{"formula": "the reaction CH3CH2CHCH2* → CH3CHCHCH2* + H* on Ir(111)", "xc": "harmonic transition-state theory on RPBE//rev-vdW-DF2", "log10 of the rate constant of the forward reaction in s⁻¹ at 200 °C": 6.5, "log10 of the rate constant of the forward reaction in s⁻¹ at 300 °C": 7.6, "log10 of the rate constant of the forward reaction in s⁻¹ at 400 °C": 8.4, "lg(k_rev/s⁻¹) at 300 °C, site-normalised, unit coverages": 5.3, "log10 of the reactive sticking probability at 300 °C": -7.5}